Computed values

Formula & Symmetry & Case & Method & Remark & Result \\
\hline
Ru & P63/mmc & free-standing 0.7 nm thick (10-10) film, 6 atomic layers, both faces Ru-terminated and cut 0.78 Å above the next layer, with 8.7 O atoms/nm² adsorbed in an ordered layer on the top face & RPBE on rescaled r²SCAN geometries & not checked against measurements & [E(slab + n O) − E(slab) − (n/2) E(O$_2$)]/n without ZPE -2.14 eV \\
α-quartz silica & - & nearest-neighbor H$_\text{i}$–F$_\text{i}$ pair, lowest-energy configuration for each charge state & HSE06 & the supercell may bias an open shell's anisotropy; a charge isn't stable at this strain; not checked against measurements & ε(+1/0) − E$_{VBM}$ at ΔV/V = +1.5% (hydrostatic) -0.110 eV; (+1/0) charge transition level above the VBM at +2% biaxial strain in the (001) plane -0.295 eV; CTL (+1/0) from the valence band edge at +1% strain, [100] uniaxial loading, most favourable orientation -0.118 eV \\
ionizing collision of an electron with a free HfF$_2$Cl$_2$ molecule producing HfFCl$_2$ + F⁺ + 2e & - & - & ωB97M-V//ωB97X-D3(BJ) & not checked against measurements & E$_{th}$ (thermochemical, 0 K) 24.31 eV \\
amorphous In-Ga-Zn oxide (In:Ga:Zn = 1:1:4) & - & O atom (bonded to 1 In and 3 Zn; 3.33 Å from the defect) at an O vacancy (charge 0; the missing O was bonded to 1 In, 1 Ga and 1 Zn; nearest metals In at 1.9 Å, Zn at 2.0 Å, Ga at 2.0 Å, Zn at 3.2 Å and Zn at 3.3 Å) & LAK on r²SCAN geometries & such values missed their lab check; a learned potential made the glass; it may ionize in a larger cell & NQCC C_Q for ¹⁷O -2.00 MHz \\
amorphous gallium-zinc oxide (2:1 Ga:Zn) & - & O atom (of a hydroxyl; neighbours Ga at 2.00 Å (which has 3 O), Ga at 2.03 Å (5 O); H at 0.967 Å; 0.97 Å from the defect) at interstitial H (charge -1; as a hydroxyl; nearest metals Ga at 2.5 Å, Ga at 2.5 Å, Zn at 2.6 Å, Zn at 2.7 Å and Ga at 3.1 Å) & LAK on r²SCAN geometries & such values missed their lab check; a learned potential made the glass; metals trap two of the electrons, and in HSE06 such forms are almost never as stable as charge +1; includes a lasting rearrangement of the glass; the sign means little, as η is near 1 & NQCC C_Q for ¹⁷O -6.59 MHz; asymmetry parameter of the nuclear quadrupole interaction 0.85 \\
reactant adduct in the vapor-phase protolysis step WOCl$_4$ + HCOOH → WO(HCOO)Cl$_3$ + HCl & - & singlet spin state & ωB97X-D3(BJ) & - & entropy relative to the separated reactants at 298 K and 1 bar -155.9 J/(mol K); sum of Hirshfeld charges on the atoms of the first reactant -0.14 e \\
(100) face of β-ZrF$_4$ & - & reaction ZrCl* + F* + SiCl4(g) → ZrCl2* + SiFCl3(g) at a top Zr atom (originally bonded to 6 F), A = 1.54 nm² per surface cell & RPBE//r²SCAN+rVV10 & not checked against measurements & ΔE of ligand uptake 0.15 eV \\
amorphous Si3N4 with 4.3 NH2 and 4.3 NH per nm² & - & HfCl4 adsorbed on a full inhibitor layer of pivalic acid (bound by tBuCOOH + NH2* → C5H9O2* + NH3; 3.4 per nm²), less one molecule per cell,, 1.16 nm² cell & transition-state theory on HSE06-D3(BJ)//r²SCAN+rVV10 & not checked against measurements; one patch of a glass that a learned potential made; the slab has a lower form; with estimated vibrations & Arrhenius activation energy E$_a$,des for desorption of the intact molecule, T = 250 °C 1.48 eV; log10 of the rate constant for non-dissociative desorption in s⁻¹ at 150 °C 1.2; log10 of the rate constant for non-dissociative desorption in s⁻¹ at 250 °C 4.6; log10 of the rate constant for non-dissociative desorption in s⁻¹ at 350 °C 6.9 \\